DFT results

harmonic transition-state theory on rev-vdW-DF2 run on the reaction Ti(CH3)Cp2* → Ti(CH3)(Cp)* + (Cp)* on Si-terminated C54-TiSi2(111) (remark: this method missed its lab check on barriers; the surface itself rearranges; a much lower path may exist; DFT didn't follow the whole path) finished: log10 of the backward rate constant in s⁻¹ (300 °C, per site at unit coverages) = 2.6